First-principles data

According to RPBE ΔSCF on r2SCAN+rVV10 geometries, a surface Ta atom (bonded to H and 10 Ta, and to Si of the adsorbate; level with the adsorbate-free surface's top heavy atom) beside reacted SiHCl3 (split into ClSi (on Ta), H (on Ta) and 2 × Cl (on Ta)) on bare Ta(110) (coverage 0.81 per nm²) (remark: its lab check passed, but had no case like this; other products may be lower) has a core-level Ta 4f7/2 binding energy (from the Fermi level, calibrated to one measured line) of 21.79 eV and a core-level Ta 4f7/2 binding-energy shift (relative to the substrate's own line) of 0.22 eV.